Calculated properties

When the (100) surface of ZrO2 in P42/nmc (3.6 Å film) is calculated with HSE06@PBE, the theoretical VBM–CBM gap is 5.39 eV. In the lab, bulk ZrO2 (tetragonal, P42/nmc) shows a band gap of 5.8 eV.

We ran TASK on Zn2HfZrO6 in R3 and found that its theoretical VBM–CBM gap is 5.50 eV.

When ZrBeSi(11-20) in P63/mmc (3.7-Å-thick slab) is calculated with hybrid DFT (HSE06) (remark: doubtful: the step to a band edge, which was taken from another method's bands, may not hold here), the theoretical VBM–CBM gap is 0.00 eV.

We ran DFT (PBEsol) on the (11-20) surface of PdAu in P-6m2 (8.4 Å film) and found that its theoretical VBM–CBM gap is 0.00 eV.